Simulation summary

Compound & System & Theory & Mean density of states in a window of roughly ±0.2 eV centred on EF [states/eV per atom] \\
\hline
In8Al & (100)-oriented slab, ≈10-Å-thick layer & r2SCAN meta-GGA & 0.456 \\